| crystal | symmetry | system | functional | remark | result |
|---|---|---|---|---|---|
| InSrZn2(11-20) slab | No. 160 | 6.6 Å thin film | HSE06 | - | work function 3.37 eV |
| Ta2W5(0001) slab | No. 166 | 6.4 Å thin film | r²SCAN+SOC | - | work function 4.26 eV |
| TaCo2 | Fd-3m | Na substituting for Co, 1 in 16 | PBEsol | - | lattice constant a 6.693 Å; mean distance from the doped site to its 6 nearest neighbours 2.429 Å; change in volume per atom 2.227 % |
| thorium monoselenide | - | thin film exposing the (110) face, about 10 Å thick, with hafnium in place of the outermost thorium | PBEsol | - | mean distance to the nearest neighbour 2.887 Å; height between the outermost atoms 7.528 Å; distance from a replaced site to the nearest atom of the rest of the film 2.755 Å |
| ordered Sb2Se0.5Te2.5 | No. 10 | - | vdW-DF-C09 | - | volume 31.1 Å³ per atom |
| C3Nb2SiV2 | No. 156 | substitutional Ta on the vanadium site (Ta_{V}) (site 3 of 4), 25% Ta substitution | r²SCAN | - | density of states within about 0.4 eV of the Fermi level 0.474 states/eV per atom |
| GeSSe3Zr | No. 36 | - | HSE06+D3 | - | calculated smallest direct gap 1.457 eV |
| FrAuCl3 | I4/mmm | Te substituting for Cl (site 1 of 2), 1 in 24 | HSE06 | - | net spin moment of the cell 1 μB |
| AgAl2Co(110) slab | No. 225 | 4.2 Å thin film | r²SCAN | - | work function 4.34 eV |
| Ru4Ta5W(110) slab | No. 123 | 4.5 Å thin film | HSE06 | - | density of states within about 0.2 eV of the Fermi level 0.731 states/eV per atom |
| Au2GaZr(110) slab | No. 225 | 7.0 Å thin film | PBEsol | doubtful | density of states within about 0.2 eV of the Fermi level 0.709 states/eV per atom |
| Au8Fe3MnZn4 | No. 221 | - | PBEsol | - | volume 15.0 Å³ per atom |
| zinc silicate-II | - | substitutional Te on the Zn site (Te_{Zn}), 1 in every 8 substituted | r²SCAN | - | calculated gap between filled and empty levels 1.681 eV |
| Na2AcYSe4 | P2/m | Pb substituting for Na (site 1 of 2), 1 in 8 | PBEsol | - | calculated widest gap near the Fermi level 1.861 eV; calculated gap between filled and empty levels 0.000 eV |
| AgW(100) slab | No. 67 | 4.7 Å thin film | MACE-MPA-0 (machine-learned potential) | - | surface energy 1.81 J/m² |
| GaSi2Ti5 | No. 140 | neutral Si vacancy (V_{Si}), 32 atoms per supercell, pure elements as reference | r²SCAN | - | formation energy 3.28 eV |
| AgCu4Sn | No. 216 | substitutional Pb on the Sn site (Pb_{Sn}), 1 in every 4 substituted | WC | - | density of states within about 0.4 eV of the Fermi level 0.368 states/eV per atom |
| CoNiW | No. 5 | - | r²SCAN | - | volume 12.0 Å³ per atom |
| CrO5P | No. 9 | substitutional W on the Cr site (W_{Cr}), 1 in every 4 substituted | mBEEF | - | net spin moment of the cell 4 μB; largest spin moment on one atom 1.977 μB |
| PdCu5Zn6 | C2/m | Li substituting for Zn (next to 6 Cu, 2 Pd and 4 Zn), 1 in 18 | LDA | - | density of states within about 0.4 eV of the Fermi level 0.289 states/eV per atom |
| BaInRh2(10-10) slab | No. 194 | 4.0 Å thin film | PBEsol | - | calculated band gap 0.00 eV |
| Mg3CrN4 | Pmn21 | - | HSE06 | doubtful: it includes the strain energy of another functional's geometry | formation energy -0.61 eV per atom |
| cobalt monoboride | No. 141 | - | HSE12s | - | density of states within about 0.4 eV of the Fermi level 0.227 states/eV per atom |
| ordered In0.5Al0.5P | No. 115 | neutral Ar at an interstitial site (Ar_{i}), 32 atoms per supercell, pure elements as reference | r²SCAN | - | formation energy 5.02 eV |
| UFe3B2 | P6/mmm | neutral B vacancy, 36-atom cell | LDA | - | density of states within about 0.4 eV of the Fermi level 1.053 states/eV per atom |
| ordered Ba1.5Sr1.5Mg | No. 71 | - | PET-OMAD-S (machine-learned potential) | - | volume 46.5 Å³ per atom |
| ordered InTe0.5Se0.5 | No. 8 | - | vdW-DF3-opt1 | - | calculated widest gap near the Fermi level 0.502 eV; calculated gap between filled and empty levels 0.502 eV |
| ordered InP0.25As0.75(100) slab | No. 31 | 6.4 Å thin film | HSE06 | - | surface energy 0.62 J/m² |
| BGa3NP3 | No. 38 | neutral P vacancy (V_{P}) (next to 2 B), 32 atoms per supercell, pure elements as reference | r²SCAN | - | formation energy 3.90 eV |
| Ag2Ba3Mg | No. 123 | substitutional Cu on the Ag site (Cu_{Ag}), 1 in every 8 substituted | PBEsol | - | density of states within about 0.4 eV of the Fermi level 0.880 states/eV per atom |
| Sc6Co3As2P | C2 | - | SevenNet-0 (machine-learned potential) | - | shear modulus (Hill average) 26.50 GPa; Young's modulus (Hill average) 73.24 GPa; highest zone-centre vibration of the computed cell 249.8 cm⁻¹; energy of mixing from Sc2CoAs and Sc2CoP in the Amm2 structure 4.539 meV/atom; Poisson's ratio (Hill average) 0.382; longitudinal speed of sound in a polycrystal 5.254 km/s |
| Co3NiPt2Si3 | No. 156 | substitutional In on the Si site (In_{Si}) (next to 7 Co and 1 Pt), 1 in every 12 substituted | PBEsol | - | density of states within about 0.4 eV of the Fermi level 0.847 states/eV per atom |